Task: estimate the DFT (r2SCAN) result for CaGe2MgPt2 (space group P-3m1, No. 164).
Answer: interband ε2 (3 eV) 11 and interband ε2 (5 eV) 6.7